MoCoSi (molybdenum cobalt silicide) (#62)
functional: r2SCAN
mass density: 8.13 g/cm^3
ΔE vs. competing phases: 19 meV/atom
cohesive energy E_c: 5.41 eV atom⁻¹
electronic density of states at the Fermi level N(E_F): 0.52 per eV per atom

Na11Zr24N36 (sodium zirconium nitride) (#162)
functional: r2SCAN
mass density: 5.24 g/cm^3
ΔE vs. competing phases: 30 meV/atom
cohesive energy E_c: 6.09 eV atom⁻¹
electronic density of states at the Fermi level N(E_F): 0.21 per eV per atom

ordered Na0.5Li1.5Mo3Se3S (#146)
functional: r2SCAN+rVV10
mass density: 5.74 g/cm^3
ΔE vs. competing phases: 15 meV/atom
cohesive energy E_c: 4.49 eV atom⁻¹

Ca7RuO7 (calcium ruthenium oxide) (#129)
functional: r2SCAN
mass density: 3.95 g/cm^3
cohesive energy E_c: 5.61 eV atom⁻¹
electronic density of states at the Fermi level N(E_F): 0.094 per eV per atom